According to LDA, TaWSe4 (P-6m2) has an electronic DOS in a window of about ±0.2 eV centered on the Fermi energy of 0.424 states/eV per atom. According to PBEsol, Hf5N5O2 (C2/m) (-1% uniaxial strain along [010]) has an electronic DOS in a window of about ±0.4 eV centered on the Fermi energy of 0.116 states/eV per atom, an E_strained − E_unstrained of 1.917 meV atom⁻¹ and a σ_uniaxial (tensile > 0) of -5.307 GPa. At the rigid-ion Morse (force field) level, SnGe2SiO8 (Cmm2) (+2% biaxial strain in the (001) plane, other dimensions held) shows an E_strained − E_unstrained of 13.63 meV atom⁻¹ and a mean in-plane stress σ∥ (positive = tensile) of 10.51 GPa. At the LDA level, Nb2Se5 (Pmmn) shows an E_f of -0.37 eV per atom.